Simulation summary

Formula; System; Theory; Shortest Zr-Cu distance from the solute [Å]; Bader charge of the Zr solute [e]; Volume of the Voronoi polyhedron around the Zr solute [Å³]
Zr at the Σ17 (410) symmetric tilt grain boundary ([001] tilt axis) in fcc Cu; most stable site, one solute atom per 0.79 nm²; r2SCAN; 2.72; 1.65; 15.7